Calculated properties

crystal & symmetry & case & functional & remark & work function φ [eV] \\
\hline
In₄Co₂Sc₅ & Pbam, orthorhombic & (100) surface, 7.5 Å film & r2SCAN & - & 3.7 \\
CoMn₅ & P-62m, hexagonal & (10-10) surface, 3.7 Å film & PBEsol+SOC & doubtful & 4.1 \\
NiRu₃Mo₂ & P3m1, trigonal & (11-20) surface, 8.1 Å film & r2SCAN & - & 4.2 \\
Ga₂IrLa₅ & Pbam, orthorhombic & (100) surface, 11.9 Å film & HSE12s & - & 2.5 \\
Zr2VSe6 & - & Br substituting for Se in a sheet, 1 in 24 & PBEsol & - & 5.5 \\
Zr3TaSe8 & - & neutral Se vacancy (site 3 of 4) in a sheet, 36-atom cell & r2SCAN & - & 5.0 \\
Ir₆Hf₅Mg & Immm, orthorhombic & (001) surface, 19.6 Å film & HSEsol & - & 4.6 \\
WZr₂Ge₂ & P4/mbm, tetragonal & (100) surface, 13.6 Å film & r2SCAN+SOC & - & 4.0 \\
TiTa4W5 & P4/mmm & (110) surface, 6.8 Å film & PBEsol & - & 4.9 \\
La3PtCu & C2/m & (010) surface, 4.0 Å film & r2SCAN & - & 2.5 \\
CrW₃B₄ & Imm2, orthorhombic & (100) surface, 7.7 Å film & PBEsol & - & 4.7 \\
Cu₃Ni₄Co & P3m1, trigonal & (11-20) surface, 4.9 Å film & SOGGA & - & 4.5 \\
Sc₂SbSe & P-6m2, hexagonal & (11-20) surface, 9.8 Å film & mBEEF & - & 4.0 \\
ZrCr₂S₄ & - & (001) film, about 11 Å thick (on the ordered crystal's own axes) & r2SCAN & - & 4.6 \\
MoTaS₂Te₂ & - & sheet & HSEsol & doubtful & 5.1 \\
Pd₃NbMg₂ & P4/mmm, tetragonal & (110) surface, 10.3 Å film & PBEsol & - & 4.2 \\
Mn2Co3Al & Cmmm & (010) surface, 17.8 Å film & optB88-vdW & - & 4.7 \\
Sn₃Pt₇ & C2/m, monoclinic & (100) surface, 22.8 Å film & HISS & - & 4.6 \\
Ni₆RhW & I4/mmm, tetragonal & (100) surface, 9.1 Å film & r2SCAN & doubtful & 4.8 \\
AlAu₂ & Cmc2₁, orthorhombic & (010) surface, 17.7 Å film & PBEsol & doubtful & 4.7 \\
InNi₂Lu₂ & P4/mbm, tetragonal & (100) surface, 7.2 Å film & r2SCAN+SOC & - & 3.3 \\
Co₃Mn & P-6m2, hexagonal & (11-20) surface, 7.3 Å film & r2SCAN & doubtful & 4.2 \\
Ni₃Te₂Se₄ & C2/m, monoclinic & (010) surface, 5.5 Å film & r2SCAN & - & 5.0 \\
CoIr₃ & I4/mmm, tetragonal & (100) surface, 7.5 Å film & PBEsol & - & 5.4 \\